Simulation summary

r²SCAN+rVV10 gives C6H6AsBrO3 (P2_1/c, no. 14) an energy of formation of -0.4 eV per atom.
r²SCAN+rVV10 gives C4H6N6O5 (P2_1, no. 4) a distance to the next valence band of 0.05 eV.
r2SCAN meta-GGA predicts that Pt3Zn3Ga (R-3m) has a calculated band gap of 0.0 eV.
r2SCAN meta-GGA predicts that PdGaSn (F-43m) has an elastic constant (C11) of 122 GPa, an elastic constant (C12) of 83.0 GPa and an elastic constant (C44) of 28.1 GPa.
r2SCAN meta-GGA predicts that PbB2S4 (P2_1/c, no. 14) has an energy of formation of -0.6 eV per atom.
r2SCAN meta-GGA predicts that AgPt4Sr2Si3 (P-4m2, no. 115) has an absorption of a small sphere in water (400 to 700 nm) of 25 μm²/μm³ and an absorption of a small sphere in water (700 to 1350 nm) of 6.6 μm²/μm³.
r2SCAN meta-GGA gives ZrPd6Au5 (Cmmm) a shear modulus of 48.7 GPa, a Young's modulus of 133 GPa, a Poisson ratio of 0.37, a density of 14.5 g/cm³, a hydrostatic bulk modulus of 169 GPa and a universal anisotropy index of 1.0.
r2SCAN meta-GGA gives TiHfSc2P4 (P2/m, no. 10) an energy of formation of -1.5 eV per atom.